DFT results

- KNiSe2 in R-3m: DFT-r2SCAN lowest plasma energy Ep over electric-field directions 0.06 eV, integrated solar absorptance A_sol of an optically flat surface 63 %, luminous transmittance in daylight (200 nm film) 0.0 %